| Formula | System | Method | Remark | Result |
|---|---|---|---|---|
| clean ruthenium (0001) surface | reaction HfCp(NMe2)3 → Hf(C5H5)(NMe2)2* + NMe2* (HfCp(NMe2)3 = (cyclopentadienyl)tris(dimethylamido)hafnium) at a full inhibitor layer of HCOOH (bound by HCOOH → CHO2* + ½ H2; 7.6 per nm²), surface cell area 1.57 nm² | optB88-vdW//r2SCAN+rVV10 | not checked against measurements; a structure isn't fully relaxed; from a constrained structure, not a true saddle; its electronic state is in doubt; the inhibitors move aside, over an unknown barrier | TS energy relative to separated reactants 4.10 eV; surface reaction barrier starting from the adsorbed state 5.32 eV; ΔETS = ETS(with inhibitor) − ETS(without inhibitor), best site on each surface 5.81 eV |
| clean tungsten (110) surface | reaction [C2H5O]* + Mo(NtBu)2(NMe2)2 → NMe2* + [C2H5O]Mo(NtBu)2(NMe2) (Mo(NtBu)2(NMe2)2 = bis(tert-butylimido)bis(dimethylamido)molybdenum) at a full inhibitor layer of ethanol (bound by EtOH → C2H5O* + ½ H2; 6.7 per nm²), surface cell area 1.48 nm² | optB88-vdW//r2SCAN+rVV10 | not checked against measurements; a higher saddle may lie on the way; an inhibitor lifts off the surface, over an unknown barrier; from a constrained structure, not a true saddle | TS energy relative to separated reactants 1.84 eV; surface reaction barrier starting from the adsorbed state 2.91 eV |